First-principles data

At the r2SCAN+rVV10 level, a shorted capacitor of polar (Pca21) ZrO2 (111) between Ru(0001) electrodes (6 cation planes thick, hcp Ru strained to fit the film, abrupt single-domain model, polarization counted from cubic fluorite, with 1/2 O removed and 1/2 N added for each outermost cation at its top interface, polarized toward the top interface, at the interface that the polarization points toward) (remark: not checked against measurements) shows a height of the film's outermost O atom relative to its last cation plane of 0.47 Å.